DFT results

formula, space group, case, functional, remark, result, observed
TaPt4, I4/m, -, SevenNet-l3i5 (machine-learned potential), -, elastic constant C44 69.69 GPa; Poisson's ratio (Hill average) 0.391; longitudinal speed of sound in a polycrystal 4.108 km/s; transverse speed of sound in a polycrystal 1.739 km/s; elastic Debye temperature 232.8 K, -
Ba2YAlO5, Imma, -, DFT-LDA, doubtful, hole mass (harmonic mean over directions) 0.794 m_e, -
rock-salt SnSe, Fm-3m, "-4.5% uniaxial strain along [111], other dimensions held", r²SCAN, -, lowest optical phonon at the zone centre (negative if imaginary) -28.36 cm⁻¹, -
Zn₂SiO₄ phase II, -, -, GGA-PBEsol, -, energy of formation -2.07 eV per atom, "Zn2SiO4 (phenakite type, R-3): formation enthalpy -1636.8 kJ/mol"
Mn2AlB2 MAB phase, Cmmm, "+3% biaxial strain in the (001) plane, other dimensions held", r²SCAN, without LO-TO splitting, top optical phonon 822 cm⁻¹, -
Ba₂GeI₆, R3̄m, -, optB88-vdW, -, energy of formation -1.86 eV per atom, -
AlB₂P₂As, I4̄m2, -, GGA-PBEsol, -, energy of formation -0.17 eV per atom, -
RbCaH₂F, P4/mmm, uniaxially strained by -0.8% along [100], r²SCAN, -, lowest optical phonon at the zone centre (negative if imaginary) 73.48 cm⁻¹; mean electronic relative permittivity 2.647; long-wavelength refractive index (mean over directions) 1.627, -